DFT results

ωB97M-V/C-PCM//B3LYP-D4 gives the aqueous cleavage of the Si-N bond of SiH-NH at a corner of the cage Si4(NH)6, whose other corners bear H (a cluster model of silicon nitride) by HF with H3O⁺ (3 further explicit waters, etchant at 1 mol/L, its parts already together, associative path) (remark: this method missed its lab check) a Gibbs free energy of association of the separated reactants into the reactant complex at 25 °C of -24.0 kJ/mol, a ΔG(INT) vs. separated reactants (adduct, 25 °C) of -98.1 kJ/mol and a relative Gibbs energy of the post-reaction complex (25 °C, separated reactants as zero) of -173.1 kJ/mol. r2SCAN+rVV10 predicts that atomic F on GaN(0001) with a 3:1 mix of OH and H<sub>2</sub>O on the top-layer Ga atoms (areal density of adsorbates: 0.95 nm⁻²) (remark: the slab has an unscreened polarization field; the surface is metastable, as it has a lower form; a bond of the surface opens) has an E<sub>def</sub>,surf of 3.23 eV, an interaction energy between the deformed adsorbate and the deformed surface of -5.22 eV, a nonlocal dispersion contribution to the adsorption energy of -0.12 eV, a change in vibrational zero-point energy (ZPE) due to adsorption of 0.06 eV and a highest normal-mode wavenumber of the adsorbate in the harmonic approximation of 487 cm⁻¹. r2SCAN+rVV10 predicts that the N<sub>2</sub>O/cubic TaN(100) adsorption system (bare surface, distorted) (molecular adsorption, coverage 0.65 nm⁻²) (remark: this method missed its lab check; the thin slab distorts; the surface is metastable, as it has a lower form; at best metastable, as a reacted form is lower in r2SCAN+rVV10) has an E<sub>ads</sub> (negative for stable adsorption) of -1.99 eV. HSE06 gives F_i in a-InGaZnO<sub>4</sub> (fluoride site at q = -1, bond lengths F–Ga 1.93 Å, F–Zn 2.01 and 2.29 Å, Fermi level at the CBM, relative to ½F<sub>2</sub>) (remark: a learned potential made the glass; not checked against measurements; one site in one model) an energy of formation for charge state -1 of -3.49 eV. r2SCAN predicts that an In atom (neighbours O at 2.07, 2.09, 2.12 and 2.40 Å; nearest metal Ga at 2.92 Å; 2.31 Å from the defect) with the most spin in its sphere at an O vacancy holding one H (charge 0; as H on metal; the missing O was bonded to 3 In; nearest metals In at 2.0 Å, In at 2.3 Å, In at 2.5 Å, In at 3.0 Å and In at 3.5 Å) in a-InGaZnO (In:Ga:Zn = 3:2:1) (remark: a learned potential made the glass; it may ionize in a larger cell; this form is never the stable one in HSE06) has a s-projected atomic spin population (PAW sphere) of 0.081 electrons, a p-projected spin density integrated over the atomic PAW sphere of 0.053 electrons and an on-site d spin population (PAW sphere) of 0.009 electrons. PBE0-D3(BJ)//ωB97X-D3(BJ) gives the gas-phase electron-impact dissociative ionization CH₃CHFCH₃ + e⁻ → H⁺ + CH₃CHFCH₂ + 2e⁻ (parent molecule: 2-fluoropropane) a thermochemical threshold E<sub>th</sub>(0 K) of 17.86 eV. ωB97M-V//ωB97X-D3(BJ) gives the gas-phase dissociation NbF5(C2H4)⁻ → NbF4(C2H4) + F⁻ (remark: not checked against measurements) an energy change on dissociation at 0 K of 3.83 eV. LDA predicts that Hf-doped layered hexagonal GaN with charge-compensating cation vacancies (Hf on 6.25%, vacancies on 2.08% of cation sites), layers held flat (fully relaxed, single Ga<sub>44</sub>Hf<sub>3</sub>N<sub>48</sub> SQS) (remark: not checked against measurements) has a cell parameter a of 3.299 Å and a c of 4.693 Å. LAK on r2SCAN geometries gives a Zn atom (bonded to 4 O; 3.90 Å from the defect) (the higher in coupling of 2 such) at an O vacancy holding one H (charge -1; as H on metal; the missing O was bonded to 1 In and 3 Zn; nearest metals Zn at 1.5 Å, Zn at 2.0 Å, Zn at 2.1 Å, In at 2.1 Å and In at 3.5 Å) in amorphous indium-zinc oxide (1:3 In:Zn) (remark: such values missed their lab check; a learned potential made the glass; it may ionize in a larger cell; metals trap two of the electrons, and in HSE06 such forms are almost never as stable as charge +1) a ⁶⁷Zn C_Q of 20.9 MHz. B2GP-PLYP-D3(BJ)//ωB97X-D3(BJ) gives the gas-phase dissociative ionization e⁻ + Ir(CO)(N2) → Ir(N2) + CO⁺ + 2 e⁻ (remark: not checked against measurements) a thermochemical threshold E<sub>th</sub>(0 K) of 17.04 eV. B2GP-PLYP-D3(BJ)//ωB97X-D3(BJ) gives the gas-phase dissociative ionization e⁻ + Si(NMe2)(OEt) → Si(NMe2) + OEt⁺ (rearranged) + 2 e⁻ (remark: not checked against measurements) a thermochemical threshold E<sub>th</sub>(0 K) of 10.85 eV. optB88-vdW//r2SCAN+rVV10 predicts that the reaction O-H* + Ru(tmm)(CO)3 → O-Ru(CO)3(tmm·H)* (Ru(tmm)(CO)3 = tricarbonyl(trimethylenemethane)ruthenium) on Cu2O(100) with 5.6 bridging OH per nm² (a model of copper's native oxide) (1.43 nm² cell) (remark: r2SCAN+rVV10 missed its lab check on barriers) has an E<sub>TS</sub> − E<sub>IS</sub>, with the adsorbed state as initial state (IS) of 0.91 eV and a TS energy relative to separated reactants of 0.17 eV. RPBE ΔSCF on r2SCAN+rVV10 geometries predicts that an F atom (bonded to C; F-C 1.36 Å; one of 4 alike) of intact adsorbed hexafluorobutadiene on bare Cu(111) (coverage 1.14 per nm²) (remark: its lab check passed, but had no case like this) has a F 1s core-level binding energy (CLBE, Fermi-level reference, aligned to one measured peak) of 685.83 eV. RPBE + Boltzmann transport gives Os<sub>2</sub>LuSi<sub>2</sub> (I4/mmm, tetragonal) (remark: the same calculation in r2SCAN missed its lab check) a phonon-limited electrical resistivity along a at 295 K of 21.5 μΩ·cm, a phonon-limited electrical resistivity along c at 295 K of 17.6 μΩ·cm and an average electrical resistivity over crystal directions at 295 K, phonon scattering only of 20.0 μΩ·cm. harmonic transition-state theory on optB88-vdW//rev-vdW-DF2 gives cyclo[C(CH<sub>2</sub>CH<sub>3</sub>)(O)CHCHCHCHCH]_ad + O_ad → cyclo[C(CH<sub>2</sub>CH<sub>3</sub>)(O)CCHCHCHCH]_ad + OH_ad on the (321) surface of Mo (remark: the same calculation in rev-vdW-DF2 missed its lab check on barriers) a log10 k<sub>fwd</sub> (s⁻¹ per site, unit coverages) at 200 °C of -2.7, a log10 k<sub>fwd</sub> (s⁻¹ per site, unit coverages) at 300 °C of 0.0, a log10 k<sub>fwd</sub> (s⁻¹ per site, unit coverages) at 400 °C of 2.0 and a log10 k<sub>b</sub> (s⁻¹ per site, unit coverages) at 300 °C of 4.7. LAK on r2SCAN geometries predicts that an O atom (bonded to 1 In, 1 Ga and 1 Zn; 3.90 Å from the defect) at interstitial H (charge +1; as a hydroxyl; nearest metals Zn at 2.4 Å, Zn at 2.4 Å, In at 2.5 Å, Zn at 2.8 Å and In at 2.9 Å) in amorphous In-Ga-Zn oxide (In:Ga:Zn = 5:1:6) (remark: such values missed their lab check; a learned potential made the glass) has a ¹⁷O quadrupolar coupling constant C_Q of 3.86 MHz.